At the DFT (r2SCAN) level, YPd2Cu2Ag (Imm2) (remark: metallic, and in good metals electrons carry most of the heat) shows a bulk modulus divided by modulus of rigidity of 2.48, a longitudinal acoustic velocity of 4.68 km/s, a transverse sound velocity of 2.39 km/s, a mean sound velocity vm of 2.68 km/s, a TD of 316 K and a minimum lattice contribution to the thermal conductivity of 0.82 W/(m·K).

At the r2SCAN+rVV10 level, C8H14ClNO (P21) shows a formation enthalpy of -0.31 eV atom⁻¹.